| compound | method | remark | result |
|---|---|---|---|
| Hf₀.₅₆Y₀.₄₄O₁.₇₈ glass | r²SCAN+rVV10 | a learned potential made the glass | ρ 7.691 g/cm^3; elastic modulus 130 GPa; average cation coordination number 6.45; average bond length 2.195 Å; energy of formation ΔEf -3.80 eV atom⁻¹ |
| a-Nb0.54La0.32Si0.14Ox | r²SCAN+rVV10 | a learned potential made the glass | ρ 4.952 g/cm^3; elastic modulus 69.4 GPa; average cation coordination number 5.98; average bond length 2.159 Å; energy of formation ΔEf -3.19 eV atom⁻¹ |
| Ta₀.₄₈Ti₀.₃₈Al₀.₁₄O₂.₁₇ glass | r²SCAN+rVV10 | a learned potential made the glass | ρ 5.835 g/cm^3; elastic modulus 99.2 GPa; average cation coordination number 5.42; average bond length 1.929 Å; energy of formation ΔEf -3.13 eV atom⁻¹ |
| Hf₀.₅₁Sc₀.₄₉O₁.₇₅ glass | r²SCAN+rVV10 | a learned potential made the glass | ρ 7.020 g/cm^3; elastic modulus 147 GPa; average cation coordination number 6.16; average bond length 2.110 Å; energy of formation ΔEf -3.77 eV atom⁻¹ |
| amorphous Ba40La34Si26 oxide | r²SCAN+rVV10 | a learned potential made the glass | ρ 5.177 g/cm^3; elastic modulus 53.4 GPa; average cation coordination number 6.00; average bond length 2.461 Å; energy of formation ΔEf -3.35 eV atom⁻¹ |
| Te₀.₅₃Ge₀.₂₅S₀.₁₇Sb₀.₀₅ glass | r²SCAN+rVV10 | a learned potential made the glass | ρ 4.940 g/cm^3; elastic modulus 20.8 GPa; average CN 2.60; average bond length 2.589 Å; energy of formation ΔEf -0.0278 eV atom⁻¹ |
| Zr₀.₄₂Hf₀.₃₂Si₀.₂₆Ox glass | r²SCAN+rVV10 | a learned potential made the glass | ρ 5.868 g/cm^3; elastic modulus 115 GPa; average cation coordination number 5.72; average bond length 2.033 Å; energy of formation ΔEf -3.47 eV atom⁻¹ |
| La₀.₅₆Sr₀.₄₄O₁.₂₈ glass | r²SCAN+rVV10 | a learned potential made the glass | ρ 5.349 g/cm^3; elastic modulus 60.4 GPa; average cation coordination number 5.58; average bond length 2.456 Å; energy of formation ΔEf -3.33 eV atom⁻¹ |
| In₀.₅₄Zr₀.₂₆W₀.₂O₁.₉₃ glass | r²SCAN+rVV10 | a learned potential made the glass | ρ 6.478 g/cm^3; elastic modulus 97.1 GPa; average cation coordination number 5.76; average bond length 2.090 Å; energy of formation ΔEf -2.40 eV atom⁻¹ |
| Hf₀.₈₆Ta₀.₁₄O₂.₀₇ glass | r²SCAN+rVV10 | a learned potential made the glass | ρ 9.299 g/cm^3; elastic modulus 135 GPa; average cation coordination number 6.44; average bond length 2.096 Å; energy of formation ΔEf -3.62 eV atom⁻¹ |
| La₀.₉Mg₀.₁O₁.₄₅ glass | r²SCAN+rVV10 | a learned potential made the glass | ρ 6.087 g/cm^3; elastic modulus 80.1 GPa; average cation coordination number 6.11; average bond length 2.419 Å; energy of formation ΔEf -3.57 eV atom⁻¹ |
| amorphous Sn63Al32Zn5 oxide | r²SCAN+rVV10 | a learned potential made the glass | ρ 5.713 g/cm^3; elastic modulus 144 GPa; average cation coordination number 5.49; average bond length 1.998 Å; energy of formation ΔEf -2.16 eV atom⁻¹ |
| Ba₀.₃₉Ge₀.₃₈La₀.₂₃O₁.₅ glass | r²SCAN+rVV10 | a learned potential made the glass | ρ 5.348 g/cm^3; elastic modulus 53.5 GPa; average cation coordination number 5.94; average bond length 2.437 Å; energy of formation ΔEf -2.76 eV atom⁻¹ |
| Si₀.₅₆Mg₀.₃₂Y₀.₁₂O₁.₆₂ glass | r²SCAN+rVV10 | a learned potential made the glass | ρ 2.962 g/cm^3; elastic modulus 85.0 GPa; average cation coordination number 4.51; average bond length 1.870 Å; energy of formation ΔEf -3.08 eV atom⁻¹ |
| silicon magnesium oxynitride glass (Mg/(Si+Mg) = 0.19, N/(N+O) = 0.69) | r²SCAN+rVV10 | a learned potential made the glass | ρ 2.930 g/cm^3; elastic modulus 194 GPa; average cation coordination number 4.19; average bond length 1.810 Å; energy of formation ΔEf -1.62 eV atom⁻¹ |
| Al₀.₅₆Sc₀.₂₈Hf₀.₁₆O₁.₅₈ glass | r²SCAN+rVV10 | a learned potential made the glass | ρ 4.617 g/cm^3; elastic modulus 153 GPa; average cation coordination number 5.22; average bond length 1.962 Å; energy of formation ΔEf -3.48 eV atom⁻¹ |
| silicon boron oxynitride glass (B/(Si+B) = 0.22, N/(N+O) = 0.39) | r²SCAN+rVV10 | a learned potential made the glass | ρ 2.431 g/cm^3; elastic modulus 115 GPa; average cation coordination number 3.76; average bond length 1.630 Å; energy of formation ΔEf -2.06 eV atom⁻¹ |
| Si₀.₆₁Al₀.₂₇B₀.₁₂O₁.₈ glass | r²SCAN+rVV10 | a learned potential made the glass | ρ 2.293 g/cm^3; elastic modulus 67.9 GPa; average cation coordination number 3.92; average bond length 1.637 Å; energy of formation ΔEf -2.94 eV atom⁻¹ |
| amorphous Si50La34Ti16 oxide | r²SCAN+rVV10 | a learned potential made the glass | ρ 4.164 g/cm^3; elastic modulus 73.5 GPa; average cation coordination number 5.36; average bond length 2.088 Å; energy of formation ΔEf -3.32 eV atom⁻¹ |
| aluminum magnesium yttrium oxynitride glass (Mg/(Al+Mg+Y) = 0.29, Y/(Al+Mg+Y) = 0.2, N/(N+O) = 0.23) | r²SCAN+rVV10 | a learned potential made the glass | ρ 3.521 g/cm^3; elastic modulus 134 GPa; average cation coordination number 4.62; average bond length 2.013 Å; energy of formation ΔEf -2.78 eV atom⁻¹ |
| silicon magnesium oxynitride glass (Mg/(Si+Mg) = 0.19, N/(N+O) = 0.19) | r²SCAN+rVV10 | a learned potential made the glass | ρ 2.534 g/cm^3; elastic modulus 94.5 GPa; average cation coordination number 4.10; average bond length 1.738 Å; energy of formation ΔEf -2.54 eV atom⁻¹ |
| W₀.₃₅B₀.₃₃Mo₀.₂₂Si₀.₁ glass | r²SCAN | a learned potential made the glass | ρ 12.24 g/cm^3; average CN 11.2; average bond length 2.601 Å; energy of formation ΔEf -0.00931 eV atom⁻¹ |
| amorphous Al30Zn29In24Si17 oxide | r²SCAN+rVV10 | a learned potential made the glass | ρ 4.514 g/cm^3; elastic modulus 98.8 GPa; average cation coordination number 4.54; average bond length 1.923 Å; energy of formation ΔEf -2.40 eV atom⁻¹ |
| Zr₀.₆₁Si₀.₃₁Hf₀.₀₈ glass | r²SCAN | a learned potential made the glass | ρ 6.475 g/cm^3; average CN 11.9; average bond length 3.069 Å; energy of formation ΔEf -0.496 eV atom⁻¹ |